Formula & Symmetry & Functional & Result \\
\hline
CoMgMn3O8 & Cm & r²SCAN+U & effective mass of electrons at an angle of 20° to the normal of the (100) plane 1.0 m₀; electron effective mass along the b axis 1.3 m₀; effective electron mass at 20° to the c direction 2.2 m₀ \\
CaCuO4Pt & C2/c & r2SCAN meta-GGA & effective electron mass at 6° to the c direction 2.7 m₀; electron effective mass along the b axis 9.7 m₀; effective mass of electrons at an angle of 6° to the normal of the (100) plane 31 m₀ \\
AuO6PtSb & C2/c & r2SCAN meta-GGA & electron effective mass along an axis tilted 26 degrees from [101] 0.32 m₀; electron effective mass along the b axis 0.86 m₀; electron effective mass along an axis tilted 5 degrees from [10−1] 3.1 m₀ \\